First-principles data

| formula | system | theory | remark | result |
|---|---|---|---|---|
| amorphous 3:1:2 indium-gallium-zinc oxide | hydroxyl's O at interstitial H (charge +1) | LAK ΔSCF on r2SCAN geometries | a learned potential made the glass; some sites aren't minima in HSE06; some sites include a lasting rearrangement of the glass | 1σ scatter in ΔEB(O 1s) over 22 sites 0.36 eV |
| amorphous-phase InGaZnO4 | hydroxyl's O at interstitial H (charge -1; with two electrons trapped on metals) | LAK ΔSCF on r2SCAN geometries | a learned potential made the glass; some sites may ionize in a larger cell; some sites aren't minima in HSE06; most sites include a lasting rearrangement of the glass; most sites are probably less stable than at charge +1 | 1σ scatter in ΔEB(O 1s) over 63 sites 0.47 eV |
| amorphous In-Ga-Zn oxide (In:Ga:Zn = 1:3:2) | hydroxyl's O at interstitial H (charge -1; with two electrons trapped on metals) | HSE06 ΔSCF on r2SCAN geometries | a learned potential made the glass; some sites may ionize in a larger cell; some sites include a lasting rearrangement of the glass; most sites are probably less stable than at charge +1 | 1σ scatter in ΔEB(O 1s) over 21 sites 0.47 eV |